Calculated properties

compound	space group	system	theory	result
trigonal Tl4V2O7	P-3m1	+1% strain applied along the [1-100] axis	PW91	direction-averaged hole mass mh (harmonic mean) 0.715 m_e
Cd5HgS2Se4	P3m1	+2.4% biaxial strain in the (0001) plane, other dimensions held	HSE06@PBE	calculated energy band gap 0.97 eV
tetragonal BaPbSn2O6	P4/nbm	-	HSE06@PBE	calculated energy band gap 2.29 eV
orthorhombic C3Si5	Amm2	-	MACE-MPA-0 (machine-learned potential)	heat of formation 0.34 eV atom⁻¹
orthorhombic Ag6GaSn	Pmm2	-	GGA-PBEsol	first-shell Sn bond distance (max.) 2.958 angstrom
WCu	P4/mmm	-3% biaxial strain in the (001) plane	GGA-PBE	atomic volume 13.7 Å³ per atom
CdSn2O3	C2/m	+2.4% uniaxial strain along [010], other dimensions held	r²SCAN+D3(BJ)-ATM	effective mass of electrons 0.47 m_e
trigonal NbW2MoSe8	P3m1	-	PBE+D3(BJ)	atomic volume 20.1 Å³ per atom
L12 NbRu3	-	-	TPSS	atomic volume 14.6 Å³ per atom
tetragonal MgZr2N3I	P4/mmm	-	PET-OMAD-S (machine-learned potential)	bulk modulus B 110 GPa
monoclinic WVO4	P21/c	AFM, alternating (001) planes	GGA-PBE	mass density 7.607 g/cm^3; average nearest-neighbor distance ⟨dNN⟩ 1.973 angstrom
orthorhombic ordered In0.75Ga0.25P0.25As0.75	Pmm2	-3% biaxial strain parallel to (001)	PBE+D3(BJ)	atomic volume 25.5 Å³ per atom